Computed values

formula	symmetry	method	DOS near E_F (about ±0.4 eV) [states/eV per atom]
Ge4Si11C	Cm	r²SCAN+SOC	0.041